Calculated properties

formula; space group; method; result
TaNbZn4; F-43m; r²SCAN; "intraband plasma frequency 4.03 eV; rms Fermi velocity ⟨v_F²⟩^(1/2) 4.95 ×10⁵ m/s; electrical resistivity times electron MFP 15.6 ×10⁻¹⁶ Ω m²"
CeRhSb; Pnma, #62; r²SCAN; "intraband plasma frequency 1.87 eV; rms Fermi velocity ⟨v_F²⟩^(1/2) 1.80 ×10⁵ m/s; electrical resistivity times electron MFP 29.2 ×10⁻¹⁶ Ω m²; minimum plasma frequency 1.77 eV; maximum plasma energy ħω_p 1.96 eV; resistivity–mean free path product along the best axis 28.4 ×10⁻¹⁶ Ω m²"
Cr₃O₈Ra₂Y; P4/mmm, #123; r2SCAN+U; "intraband plasma frequency 1.12 eV; rms Fermi velocity ⟨v_F²⟩^(1/2) 2.34 ×10⁵ m/s; electrical resistivity times electron MFP 107 ×10⁻¹⁶ Ω m²; minimum plasma frequency 0.53 eV; maximum plasma energy ħω_p 1.32 eV; resistivity–mean free path product along the best axis 75.0 ×10⁻¹⁶ Ω m²"
Pd6GaSb2; P-62m; r²SCAN; "intraband plasma frequency 3.76 eV; rms Fermi velocity ⟨v_F²⟩^(1/2) 7.38 ×10⁵ m/s; electrical resistivity times electron MFP 27.0 ×10⁻¹⁶ Ω m²; minimum plasma frequency 3.75 eV; maximum plasma energy ħω_p 3.78 eV; resistivity–mean free path product along the best axis 25.9 ×10⁻¹⁶ Ω m²"